Simulation summary

crystal & symmetry & case & functional & remark & result \\
\hline
GaAl4N5 & I-4 & at 2.5 GPa & HSE06+BSE & - & refractive index n at 589 nm with electron-hole interaction 2.221 \\
SrSiNb2O8 & C2/m, No. 12 & - & HSE06 & - & average nearest-neighbor distance at the 6-coordinate Si site 1.782 Å \\
LiSrCuF6 & P312 & +2.25% uniaxial strain along [1-100], other dimensions held & PBEsol & - & highest spin moment of any atom 1.127 Bohr magnetons; strain-induced change in total energy 1.823 meV/atom; axial stress under uniaxial loading (tensile positive) 1.945 GPa \\
CdZn3S3Se & R3m, No. 160 & - & r2SCAN+D3(BJ)-ATM & - & conduction-band effective mass 0.17 m_e \\
LiZrRhGe & F-43m, No. 216 & - & HSE06 & doubtful & orientationally averaged effective hole mass (harmonic average) 0.829 m_e \\
TaZr2Mn & Immm, No. 71 & - & HISS & - & theoretical energy band gap 0.0 eV \\
Sr2PdPtBi2 & Pc, No. 7 & - & r2SCAN & - & ΔE_f -0.8 eV/atom \\
NaBa4CuC2O10 & I-42m, No. 121 & P = 12 GPa & PBEsol & - & theoretical lowest direct band-gap energy E_dir 1.894 eV \\